Simulation summary

When the point defect C_O in B4 zinc(II) oxide (defect charge 0, Cs point symmetry) is calculated with r²SCAN, the mean C–Zn distance over 4 neighbors of the defect C atom in a 72-site cell with one k-point is 1.997 Å and the net spin magnetic moment is 2 μB.